Computed values

Hf2Pd2V (I4/mmm) was studied in PBEsol (remark: doubtful: the cell and its end members may not have kept one structure), where its energy of mixing from V3Pd2 and Hf3Pd2 in the I4/mmm structure equals -25.16 meV/atom.